First-principles data

At the RPBE//rev-vdW-DF2 level, the dissociation of adsorbed AlBr into adsorbed Al and Br on Mo(321) (remark: this method puts whole depositions too far uphill) shows a surface reaction energy ΔE, each adsorbate in its own cell of -0.45 eV.